cubic Rb$_2$KTlF$_6$ (Fm$\bar{3}$m, no. 225) by DFT-r2SCAN → high-frequency dielectric constant ε$_∞$ 2.10, lowest zone-center optical phonon frequency -87 cm⁻¹, maximum zone-center phonon frequency with LO-TO splitting 496 cm⁻¹
ε-VO(PO$_4$) (Cc, no. 9) by DFT-r2SCAN → high-frequency dielectric constant ε$_∞$ 4.25, lowest zone-center optical phonon frequency 107 cm⁻¹, maximum zone-center phonon frequency with LO-TO splitting 1202 cm⁻¹
tetragonal ThOSe (P4/nmm, no. 129) by DFT-r2SCAN → high-frequency dielectric constant ε$_∞$ 7.54
orthorhombic Lu(BF$_4$)F$_2$ (Pca2$_1$, no. 29) by DFT-r2SCAN → high-frequency dielectric constant ε$_∞$ 2.04, lowest zone-center optical phonon frequency 27 cm⁻¹, maximum zone-center phonon frequency with LO-TO splitting 1177 cm⁻¹
tetragonal Sr$_6$HgRe$_{12}$O$_{48}$ (P422, no. 89) by DFT-r2SCAN → high-frequency dielectric constant ε$_∞$ 2.55, lowest zone-center optical phonon frequency 18 cm⁻¹, maximum zone-center phonon frequency with LO-TO splitting 1022 cm⁻¹
scheelite-type YAsO4 (I41/a) by DFT-r2SCAN → high-frequency dielectric constant ε$_∞$ 3.69, lowest zone-center optical phonon frequency 157 cm⁻¹, maximum zone-center phonon frequency with LO-TO splitting 892 cm⁻¹, mean polar phonon frequency 227 cm⁻¹
LiCoO2 (P63/mmc) by r²SCAN+U → high-frequency dielectric constant ε$_∞$ 5.20, min. optical phonon freq. -28 cm⁻¹, maximum zone-center phonon frequency with LO-TO splitting 707 cm⁻¹
triclinic NaAlSiO$_4$ (P1, no. 1) by DFT-r2SCAN → high-frequency dielectric constant ε$_∞$ 2.28
monoclinic ZrNI (P2$_1$/c, no. 14) by DFT-r2SCAN → high-frequency dielectric constant ε$_∞$ 5.85
KLiBe2F6 (I41/a) by DFT-r2SCAN → high-frequency dielectric constant ε$_∞$ 1.78
orthorhombic NaAlF$_4$ (Cmcm, no. 63) by DFT-r2SCAN → high-frequency dielectric constant ε$_∞$ 1.83, min. optical phonon freq. 21 cm⁻¹, maximum zone-center phonon frequency with LO-TO splitting 752 cm⁻¹
trigonal Tl$_2$SrO$_2$ (P$\bar{3}$m1, no. 164) by DFT-r2SCAN → high-frequency dielectric constant ε$_∞$ 6.10, lowest zone-center optical phonon frequency 32 cm⁻¹, maximum zone-center phonon frequency with LO-TO splitting 442 cm⁻¹
orthorhombic LiBBr$_4$ (Cmcm, no. 63) by DFT-r2SCAN → high-frequency dielectric constant ε$_∞$ 3.22, min. optical phonon freq. -57 cm⁻¹, maximum zone-center phonon frequency with LO-TO splitting 668 cm⁻¹
InVO4 (I41/a) by DFT-r2SCAN → high-frequency dielectric constant ε$_∞$ 5.32, lowest zone-center optical phonon frequency 131 cm⁻¹, maximum zone-center phonon frequency with LO-TO splitting 894 cm⁻¹, mean polar phonon frequency 186 cm⁻¹
orthorhombic BaCaGe (Pnma, no. 62) by DFT-r2SCAN → high-frequency dielectric constant ε$_∞$ 14.27, lowest zone-center optical phonon frequency 50 cm⁻¹, maximum zone-center phonon frequency with LO-TO splitting 193 cm⁻¹
orthorhombic TaVO$_5$ (Cmcm, no. 63) by DFT-r2SCAN → high-frequency dielectric constant ε$_∞$ 4.23, lowest zone-center optical phonon frequency 22 cm⁻¹, maximum zone-center phonon frequency with LO-TO splitting 1071 cm⁻¹, lowest polar transverse optical phonon frequency ω$_{TO}$ 22 cm⁻¹
Rb2SiO3 (Cmcm) by DFT-r2SCAN → high-frequency dielectric constant ε$_∞$ 2.48, min. optical phonon freq. 70 cm⁻¹, maximum zone-center phonon frequency with LO-TO splitting 1081 cm⁻¹, Reststrahlen band width (Re ε < 0) within 770–1250 cm⁻¹ 0 cm⁻¹
tetragonal NbO(PO$_4$) by DFT-r2SCAN → high-frequency dielectric constant ε$_∞$ 3.81, lowest zone-center optical phonon frequency 69 cm⁻¹, maximum zone-center phonon frequency with LO-TO splitting 1227 cm⁻¹
tetragonal CsAuO (I4/mmm, no. 139) by DFT-r2SCAN → high-frequency dielectric constant ε$_∞$ 3.76, lowest zone-center optical phonon frequency 31 cm⁻¹, maximum zone-center phonon frequency with LO-TO splitting 559 cm⁻¹
hexagonal PbICl (P$\bar{6}$2m, no. 189) by DFT-r2SCAN → high-frequency dielectric constant ε$_∞$ 6.98
tetragonal CsPbBr$_3$ (P4/mbm, no. 127) by DFT-r2SCAN → high-frequency dielectric constant ε$_∞$ 4.12
orthorhombic K$_2$SeS$_2$ (Cmc2$_1$, no. 36) by DFT-r2SCAN → high-frequency dielectric constant ε$_∞$ 4.57
rhombohedral LaPaO$_4$ (R$\bar{3}$m, no. 166) by DFT-r2SCAN → high-frequency dielectric constant ε$_∞$ 5.02, lowest zone-center optical phonon frequency 108 cm⁻¹, maximum zone-center phonon frequency with LO-TO splitting 633 cm⁻¹, mean polar phonon frequency 260 cm⁻¹
Tl2HgSnS4 (I-42m) by DFT-r2SCAN → high-frequency dielectric constant ε$_∞$ 7.32, min. optical phonon freq. 11 cm⁻¹, maximum zone-center phonon frequency with LO-TO splitting 364 cm⁻¹, maximum principal refractive index n$_{max}$ 2.86, average Sn BEC 3.03 e
CuAu-ordered In$_{0.5}$Ga$_{0.5}$P (P$\bar{4}$m2, no. 115) by DFT-r2SCAN → high-frequency dielectric constant ε$_∞$ 9.59
K2SbF5 (Cmcm) by DFT-r2SCAN → high-frequency dielectric constant ε$_∞$ 2.34
rhombohedral ordered Cs$_{0.5}$Rb$_{0.5}$BF$_4$ (R$\bar{3}$m, no. 166) by DFT-r2SCAN → high-frequency dielectric constant ε$_∞$ 1.84, min. optical phonon freq. 52 cm⁻¹, maximum zone-center phonon frequency with LO-TO splitting 1131 cm⁻¹, Pekar factor 1/ε$_∞$ − 1/ε_0 0.333
rhombohedral LuInF$_6$ (R$\bar{3}$, no. 148) by DFT-r2SCAN → high-frequency dielectric constant ε$_∞$ 2.05, lowest zone-center optical phonon frequency 73 cm⁻¹, maximum zone-center phonon frequency with LO-TO splitting 611 cm⁻¹
rhombohedral LiNbS$_2$ (R3m, no. 160) by DFT-r2SCAN → high-frequency dielectric constant ε$_∞$ 11.58, lowest zone-center optical phonon frequency 220 cm⁻¹, maximum zone-center phonon frequency with LO-TO splitting 447 cm⁻¹
monoclinic NaCaTi$_2$SiO$_6$(PO$_4$) (C2, no. 5) by DFT-r2SCAN → high-frequency dielectric constant ε$_∞$ 3.98, lowest zone-center optical phonon frequency 43 cm⁻¹, maximum zone-center phonon frequency with LO-TO splitting 1107 cm⁻¹, mean polar phonon frequency 44 cm⁻¹
orthorhombic Li$_2$BeF$_4$ (Cmcm, no. 63) by DFT-r2SCAN → high-frequency dielectric constant ε$_∞$ 1.93
Hf3GeO8 (I-42m) by DFT-r2SCAN → high-frequency dielectric constant ε$_∞$ 4.52, lowest zone-center optical phonon frequency 89 cm⁻¹, maximum zone-center phonon frequency with LO-TO splitting 795 cm⁻¹, mean polar phonon frequency 168 cm⁻¹